## hexagonal ordered TaGe0.5Sn0.5 (P-6m2, #187)
PET-MAD-S 1.6 (machine-learned potential) results
remark: without LO-TO splitting
ω_max(Γ): 226 cm⁻¹

## monoclinic HfVMoSi6 (P2, #3)
WC results
density of electronic states g(E) within roughly 0.2 eV on either side of the Fermi level: 0.355 states/eV per atom

## Zr2TaNbS4Se4, sheet
GFN1-xTB (tight binding) results
density of electronic states g(E) within roughly 0.2 eV on either side of the Fermi level: 1.028 states/eV per atom

## tetragonal PbCaTi2O6 (P4/mmm, #123), at 4.5 GPa
DFT (PBE) results
volume: 11.8 Å³/atom

## hexagonal MoSSe (P-6m2, #187)
GFN1-xTB (tight binding) results
remark: doubtful: it relaxed to a cell whose proportions differ from the given one's by over 8%
volume: 19.0 Å³/atom

## WMoSeSTe2 (P3m1), +4.5% biaxial strain in the (0001) plane
DFT (PBE) results
calculated Eg: 0.00 eV

## Sn4Ge9Si3 (P3m1)
DFT (PBEsol) results
a-axis length: 4.131 angstrom
unit-cell parameter c: 27.13 angstrom
density ρ: 5.023 g/cm³
mean distance to the closest neighbouring atom: 2.487 angstrom
d_min(Si–first shell): 2.404 angstrom
maximum first-shell bond length around silicon: 2.557 angstrom

## tetragonal Au9InSnSb (P4mm, #99)
DFT (PBE) results
volume: 19.5 Å³/atom

## Sc3Al2N5 (R-3m)
SevenNet-0 (machine-learned potential) results
volume: 10.3 Å³/atom

## tetragonal Ga2AlAs2P (I-4m2, #119)
PBEsol+D3(BJ) results
formation energy from the elements: -0.31 eV/atom

## trigonal ordered ZnS0.625Se0.375 (P3m1, #156)
DFT (PBEsol) results
formation energy from the elements: -0.76 eV/atom

## monoclinic ZrPtS4 (C2/m, #12)
PBE+D3(BJ) results
bulk modulus K: 37 GPa